Calculated properties

With r2SCAN, we obtain for the coherent twin interface on the (10-12) plane in Sc (space group P63/mmc) (remark: rough) an expansion normal to the fault of -0.10 Å.